1. wurtzite AlN with 41.7% Sc on the cation sublattice, (0001) film, biaxial strain ε = 0%, one quasi-random cation arrangement in an Al₂₈Sc₂₀N₄₈ cell: r2SCAN+rVV10 (remark: this method missed its lab check; functionals disagree widely) electromechanical coupling kt² 28.4 %
2. w-Al₀.₇₅Sc₀.₂₅N with 6.25% O on the anion sublattice and 2.08% compensating vacancies on the cation sublattice, (0001) film, biaxial strain ε = -3%, one quasi-random cation arrangement in an Al₃₅Sc₁₂N₄₅O₃ cell: DFT (LDA) (remark: the same calculation in r2SCAN+rVV10 missed its lab check) electromechanical coupling kt² 6.7 %
3. Mg/Si co-substituted wurtzite Al₀.₆₇Sc₀.₃₃N with cation-site fractions of 4.17% Mg and 4.17% Si, σ = 0, single SQS configuration, Al₂₈Sc₁₆Si₂Mg₂N₄₈: DFT-HSE06 (remark: the same calculation in r2SCAN+rVV10 missed its lab check) electromechanical coupling kt² 20.8 %
4. wurtzite Al₀.₇₅Sc₀.₂₅N with 16.7% Y on the cation sublattice, (0001) film, biaxial strain ε = +1%, one quasi-random cation arrangement in an Al₂₈Sc₁₂Y₈N₄₈ cell: DFT-PBEsol (remark: the same calculation in r2SCAN+rVV10 missed its lab check) electromechanical coupling kt² 28.9 %
5. wurtzite AlN with Zn on 16.7% of the cation sites and V on 8.33% of the cation sites, stress-free, one quasi-random Al36Zn8V4N48 cell: DFT-HSE06 (remark: the same calculation in r2SCAN+rVV10 missed its lab check) electromechanical coupling kt² 5.0 %
6. wurtzite Ga0.75Sc0.25N with B on 8.33% of the cation sites, stress-free, one quasi-random Ga32Sc12B4N48 cell: DFT (LDA) (remark: not checked against measurements) electromechanical coupling kt² 8.3 %
7. Ca/Si co-substituted wurtzite GaN with cation-site fractions of 8.33% Ca and 8.33% Si, σ = 0, single SQS configuration, Ga₄₀Ca₄Si₄N₄₈: r2SCAN+rVV10 (remark: not checked against measurements) electromechanical coupling kt² 1.9 %
8. wurtzite ZnO with Li on 8.33% of the cation sites and compensating vacancies on 4.17% of the O sites, stress-free, one quasi-random Zn44Li4O46 cell: DFT-r2SCAN (remark: not checked against measurements) electromechanical coupling kt² 9.2 %
9. wurtzite Al0.75Sc0.25N with Ga on 16.7% of the cation sites, (0001) film at +1% biaxial strain, one quasi-random Al28Sc12Ga8N48 cell: DFT (LDA) (remark: the same calculation in r2SCAN+rVV10 missed its lab check) electromechanical coupling kt² 19.9 %
10. wurtzite GaN with 4.17% Sb on the cation sublattice, σ = 0, single SQS configuration, Ga₄₆Sb₂N₄₈: DFT-r2SCAN (remark: not checked against measurements; functionals disagree widely) electromechanical coupling kt² 0.1 %
11. Mg/Ta co-substituted wurtzite GaN with cation-site fractions of 33.3% Mg and 16.7% Ta, σ = 0, single SQS configuration, Ga₂₄Mg₁₆Ta₈N₄₈: DFT-HSE06 (remark: not checked against measurements) electromechanical coupling kt² 11.1 %
12. wurtzite GaN with Ca on 8.33% of the cation sites and Hf on 8.33% of the cation sites, stress-free, one quasi-random Ga40Ca4Hf4N48 cell: DFT-r2SCAN (remark: not checked against measurements) electromechanical coupling kt² 3.3 %
13. wurtzite Al₀.₇₅Sc₀.₂₅N:Si with 6.25% cation-site substitution and 2.08% of cation sites vacant for charge compensation, (0001) film, biaxial strain ε = -3%, one quasi-random cation arrangement in an Al₃₂Sc₁₂Si₃N₄₈ cell: r2SCAN+rVV10 (remark: this method missed its lab check) electromechanical coupling kt² 6.1 %
14. wurtzite Al₀.₇₅Sc₀.₂₅N with Mg on 4.17% of the cation sites and O on 4.17% of the anion sites, σ = 0, single SQS configuration, Al₃₄Sc₁₂Mg₂N₄₆O₂: DFT-HSE06 (remark: the same calculation in r2SCAN+rVV10 missed its lab check) electromechanical coupling kt² 18.2 %
15. wurtzite Ga₀.₇₅Sc₀.₂₅N with 2.08% Lu on the cation sublattice, σ = 0, single SQS configuration, Ga₃₅Sc₁₂LuN₄₈: DFT-PBEsol (remark: not checked against measurements) electromechanical coupling kt² 7.5 %
16. wurtzite GaN with 16.7% B on the cation sublattice, (0001) film, biaxial strain ε = -3%, one quasi-random cation arrangement in a Ga₄₀B₈N₄₈ cell: DFT-PBEsol (remark: not checked against measurements) electromechanical coupling kt² 0.1 %